InRa2O3F in P4/nmm
functional: r2SCAN
per-atom electron population of the occupied In(5s) states: 0.6
centroid of the occupied In 5s PDOS (E_VBM = 0): -4.96 eV
per-atom electron population of the occupied In(5p) states: 0.8
centroid of the occupied In 5p PDOS (E_VBM = 0): -3.04 eV
per-atom electron population of the occupied O(2p) states: 5.2
centroid of the occupied O 2p PDOS (E_VBM = 0): -1.40 eV

AuNi3Ca2Ge4 in P-4m2
functional: r2SCAN
per-atom electron population of the occupied Ge(4p) states: 3.3
centroid of the occupied Ge 4p PDOS (E_F = 0): -3.31 eV

Ca8CuZn2 in Cm
functional: r2SCAN
per-atom electron population of the occupied Cu(3d) states: 9.9
centroid of the occupied Cu 3d PDOS (E_F = 0): -2.89 eV
per-atom electron population of the occupied Zn(3d) states: 10
centroid of the occupied Zn 3d PDOS (E_F = 0): -7.27 eV

La4C2Br5 in Immm
functional: r2SCAN+rVV10
per-atom electron population of the occupied Br(4p) states: 5.3
centroid of the occupied Br 4p PDOS (E_F = 0): -5.22 eV

Sr2Ag4Zn3Sn in P-4m2
functional: r2SCAN
per-atom electron population of the occupied Sn(5p) states: 3.7
centroid of the occupied Sn 5p PDOS (E_F = 0): -2.53 eV

tetragonal CsN3 in I4/mcm
functional: r2SCAN
per-atom electron population of the occupied Cs(5p) states: 6.0
centroid of the occupied Cs 5p PDOS (E_VBM = 0): -7.12 eV
per-atom electron population of the occupied N(2p) states: 3.3
centroid of the occupied N 2p PDOS (E_VBM = 0): -3.80 eV

Zn11RuHf in C2/m
functional: r2SCAN
per-atom electron population of the occupied Hf(5d) states: 3.7
centroid of the occupied Hf 5d PDOS (E_F = 0): -2.10 eV
per-atom electron population of the occupied Ru(4d) states: 8.0
centroid of the occupied Ru 4d PDOS (E_F = 0): -2.22 eV
per-atom electron population of the occupied Zn(3d) states: 10
centroid of the occupied Zn 3d PDOS (E_F = 0): -7.70 eV

Rh5La2B4 in Fmmm
functional: r2SCAN
per-atom electron population of the occupied B(2p) states: 2.3
centroid of the occupied B 2p PDOS (E_F = 0): -4.18 eV

GaZn2Pt4Hf in P4/mmm
functional: r2SCAN
per-atom electron population of the occupied Ga(4s) states: 1.2
centroid of the occupied Ga 4s PDOS (E_F = 0): -7.93 eV
per-atom electron population of the occupied Ga(4p) states: 2.6
centroid of the occupied Ga 4p PDOS (E_F = 0): -4.77 eV

Fe4Rb2O7 in P-31m
functional: r2SCAN+U
per-atom electron population of the occupied Rb(4p) states: 5.9
centroid of the occupied Rb 4p PDOS (E_VBM = 0): -10.36 eV
per-atom electron population of the occupied Fe(3d) states: 5.7
centroid of the occupied Fe 3d PDOS (E_VBM = 0): -5.53 eV
per-atom electron population of the occupied O(2p) states: 5.2
centroid of the occupied O 2p PDOS (E_VBM = 0): -2.73 eV

cubic CuCs2SbCl6
functional: r2SCAN+rVV10
per-atom electron population of the occupied Sb(5p) states: 2.0
per-atom electron population of the occupied Cl(3p) states: 5.6
centroid of the occupied Cl 3p PDOS (E_VBM = 0): -3.98 eV

FeSrC in P4/nmm
functional: r2SCAN+rVV10
per-atom electron population of the occupied Fe(3d) states: 6.8
centroid of the occupied Fe 3d PDOS (E_F = 0): -2.67 eV
per-atom electron population of the occupied C(2p) states: 3.6
centroid of the occupied C 2p PDOS (E_F = 0): -4.24 eV

ordered Ba3PI1.5Br0.5 in C2/m
functional: r2SCAN+rVV10
per-atom electron population of the occupied Br(4p) states: 5.7
centroid of the occupied Br 4p PDOS (E_F = 0): -6.37 eV

Sn3YBa4O12 in Im-3m
functional: r2SCAN
per-atom electron population of the occupied Sn(5p) states: 0.9
centroid of the occupied Sn 5p PDOS (E_F = 0): -3.41 eV
per-atom electron population of the occupied O(2p) states: 5.1
centroid of the occupied O 2p PDOS (E_F = 0): -1.49 eV

CoMg2K3F9 in P-3m1
functional: r2SCAN+U
per-atom electron population of the occupied K(3p) states: 6.0
centroid of the occupied K 3p PDOS (E_VBM = 0): -11.60 eV
per-atom electron population of the occupied Co(3d) states: 7.1
centroid of the occupied Co 3d PDOS (E_VBM = 0): -2.12 eV
per-atom electron population of the occupied F(2p) states: 5.8
centroid of the occupied F 2p PDOS (E_VBM = 0): -3.57 eV

OsK3Br2F6 in C2/m
functional: r2SCAN
per-atom electron population of the occupied K(3p) states: 6.0
centroid of the occupied K 3p PDOS (E_VBM = 0): -12.07 eV
per-atom electron population of the occupied Os(5d) states: 4.9
centroid of the occupied Os 5d PDOS (E_VBM = 0): -5.24 eV
per-atom electron population of the occupied Br(4p) states: 5.8
centroid of the occupied Br 4p PDOS (E_VBM = 0): -0.60 eV

BiOF in R-3m
functional: r2SCAN
per-atom electron population of the occupied Bi(6s) states: 1.8
centroid of the occupied Bi 6s PDOS (E_VBM = 0): -7.87 eV
per-atom electron population of the occupied Bi(6p) states: 1.2
centroid of the occupied Bi 6p PDOS (E_VBM = 0): -3.67 eV
per-atom electron population of the occupied O(2p) states: 5.0
centroid of the occupied O 2p PDOS (E_VBM = 0): -2.14 eV

Ni7Ge2Si in I4/mmm
functional: r2SCAN
per-atom electron population of the occupied Ni(3d) states: 8.9
centroid of the occupied Ni 3d PDOS (E_F = 0): -2.12 eV
per-atom electron population of the occupied Ge(4s) states: 1.5
centroid of the occupied Ge 4s PDOS (E_F = 0): -9.83 eV
per-atom electron population of the occupied Ge(4p) states: 3.2
centroid of the occupied Ge 4p PDOS (E_F = 0): -4.23 eV

Ag4TiS4 in I-42m
functional: r2SCAN
per-atom electron population of the occupied Ag(4d) states: 9.8
centroid of the occupied Ag 4d PDOS (E_VBM = 0): -3.56 eV
per-atom electron population of the occupied Ti(3d) states: 2.8
centroid of the occupied Ti 3d PDOS (E_VBM = 0): -2.84 eV
per-atom electron population of the occupied S(3p) states: 4.8
centroid of the occupied S 3p PDOS (E_VBM = 0): -3.28 eV

La2Au3ZnSn4 in P-4m2
functional: r2SCAN
per-atom electron population of the occupied Zn(3d) states: 10
centroid of the occupied Zn 3d PDOS (E_F = 0): -7.79 eV
per-atom electron population of the occupied Sn(5s) states: 1.5
centroid of the occupied Sn 5s PDOS (E_F = 0): -7.75 eV
per-atom electron population of the occupied Sn(5p) states: 3.0
centroid of the occupied Sn 5p PDOS (E_F = 0): -3.31 eV

Ag2Sr3As4 in C2/m
functional: r2SCAN+rVV10
per-atom electron population of the occupied Ag(4d) states: 9.8
centroid of the occupied Ag 4d PDOS (E_F = 0): -5.31 eV
per-atom electron population of the occupied As(4s) states: 1.8
centroid of the occupied As 4s PDOS (E_F = 0): -10.79 eV
per-atom electron population of the occupied As(4p) states: 4.2
centroid of the occupied As 4p PDOS (E_F = 0): -2.71 eV

SnGaNi6 in P4/mmm
functional: r2SCAN
per-atom electron population of the occupied Sn(5s) states: 1.5
centroid of the occupied Sn 5s PDOS (E_F = 0): -8.50 eV
per-atom electron population of the occupied Sn(5p) states: 2.9
centroid of the occupied Sn 5p PDOS (E_F = 0): -4.56 eV

SrRh in Pnma
functional: r2SCAN
per-atom electron population of the occupied Rh(4d) states: 8.7
centroid of the occupied Rh 4d PDOS (E_F = 0): -2.09 eV

C4H2ClN3O2 in Pna2_1
functional: r2SCAN+rVV10
per-atom electron population of the occupied C(2p) states: 2.4
centroid of the occupied C 2p PDOS (E_VBM = 0): -5.30 eV
per-atom electron population of the occupied H(1s) states: 0.7
centroid of the occupied H 1s PDOS (E_VBM = 0): -5.91 eV
per-atom electron population of the occupied O(2p) states: 4.3
centroid of the occupied O 2p PDOS (E_VBM = 0): -2.99 eV

Sr2MnP3O11 in P2_1/c
functional: r2SCAN+U
per-atom electron population of the occupied Mn(3d) states: 4.9
centroid of the occupied Mn 3d PDOS (E_VBM = 0): -3.55 eV
per-atom electron population of the occupied P(3p) states: 1.1
centroid of the occupied P 3p PDOS (E_VBM = 0): -5.34 eV
per-atom electron population of the occupied O(2p) states: 5.1
centroid of the occupied O 2p PDOS (E_VBM = 0): -3.10 eV

CaTeO3 in P2_1/c
functional: r2SCAN
per-atom electron population of the occupied Te(5s) states: 1.3
centroid of the occupied Te 5s PDOS (E_VBM = 0): -7.94 eV
per-atom electron population of the occupied Te(5p) states: 2.0
centroid of the occupied Te 5p PDOS (E_VBM = 0): -3.84 eV
per-atom electron population of the occupied O(2p) states: 5.1
centroid of the occupied O 2p PDOS (E_VBM = 0): -2.09 eV

InAsF6 in R-3
functional: r2SCAN
per-atom electron population of the occupied As(4p) states: 0.9
centroid of the occupied As 4p PDOS (E_VBM = 0): -6.99 eV
per-atom electron population of the occupied F(2p) states: 5.5
centroid of the occupied F 2p PDOS (E_VBM = 0): -4.17 eV

Rh2Zr in C2/m
functional: r2SCAN
per-atom electron population of the occupied Zr(4d) states: 2.9
centroid of the occupied Zr 4d PDOS (E_F = 0): -2.85 eV
per-atom electron population of the occupied Rh(4d) states: 8.3
centroid of the occupied Rh 4d PDOS (E_F = 0): -2.60 eV

Ni6Ge2P in P-62m
functional: r2SCAN
per-atom electron population of the occupied Ni(3d) states: 8.9
centroid of the occupied Ni 3d PDOS (E_F = 0): -2.57 eV
per-atom electron population of the occupied Ge(4s) states: 1.5
centroid of the occupied Ge 4s PDOS (E_F = 0): -10.23 eV
per-atom electron population of the occupied Ge(4p) states: 3.2
centroid of the occupied Ge 4p PDOS (E_F = 0): -4.80 eV

ZnMoTi2 in P4/mmm
functional: r2SCAN
per-atom electron population of the occupied Ti(3d) states: 3.0
centroid of the occupied Ti 3d PDOS (E_F = 0): -1.45 eV
per-atom electron population of the occupied Mo(4d) states: 5.7
centroid of the occupied Mo 4d PDOS (E_F = 0): -1.66 eV
per-atom electron population of the occupied Zn(3d) states: 9.9
centroid of the occupied Zn 3d PDOS (E_F = 0): -7.19 eV

AuCu6 in R-3m
functional: r2SCAN
per-atom electron population of the occupied Cu(3d) states: 9.8
centroid of the occupied Cu 3d PDOS (E_F = 0): -2.83 eV
per-atom electron population of the occupied Au(5d) states: 9.7
centroid of the occupied Au 5d PDOS (E_F = 0): -5.21 eV

MnTiN2 in Pnma
functional: r2SCAN
per-atom electron population of the occupied Mn(3d) states: 5.3
centroid of the occupied Mn 3d PDOS (E_F = 0): -3.61 eV
per-atom electron population of the occupied Ti(3d) states: 2.3
centroid of the occupied Ti 3d PDOS (E_F = 0): -4.50 eV
per-atom electron population of the occupied N(2p) states: 4.3
centroid of the occupied N 2p PDOS (E_F = 0): -5.23 eV